First-principles data

r²SCAN run on monoclinic Pd8FeMn2 (No. 12) finished: V/N = 14.7 A^3/atom
HSE run on monoclinic Ga2Mn3Cl8 (No. 12) finished: maximum absolute local magnetic moment on Mn (atomic-sphere integration) = 4.49 μB
r2SCAN+rVV10 run on triclinic LiScI4O12 (No. 2) finished: electron effective mass m* = 1.20 m_e
r²SCAN run on orthorhombic ZnNi3Sr3 (No. 63) finished: partial DOS of Sr 4d states at E_F per eV and Sr atom = 0.42, partial DOS of Ni 3d states at E_F per eV and Ni atom = 0.57, partial DOS of Zn 3d states at E_F per eV and Zn atom = 0.010
r²SCAN run on tetragonal Rh5Sc2P2 (No. 123) finished: Fermi-level density of states = 0.39 per eV per atom
r²SCAN run on tetragonal Pt9PdRu2 (No. 123) finished: Ru–Pt nearest-neighbor distance = 2.73 Å, d_NN(Pt–Pt) = 2.76 Å, Pd–Pt nearest-neighbor distance = 2.77 Å
r²SCAN run on tetragonal Co5MnCr2 (No. 139) finished: Cr 3d electron count per atom (filled states) = 5.1, E_F-referenced center of mass of the occupied Cr 3d partial DOS = -2.23 eV, Mn 3d electron count per atom (filled states) = 5.8, E_F-referenced center of mass of the occupied Mn 3d partial DOS = -2.39 eV, Co 3d electron count per atom (filled states) = 7.7, E_F-referenced center of mass of the occupied Co 3d partial DOS = -2.70 eV
r²SCAN run on monoclinic Ga2Ag3Sc4 (No. 12) finished: V_zz(Ga) = 4.88 ×10²¹ V/m², asymmetry parameter η of the Ga EFG tensor = 0.00, Ga quadrupolar coupling magnitude = 20.2 MHz, highest zero-field quadrupole resonance frequency of the Ga nuclei = 10.1 MHz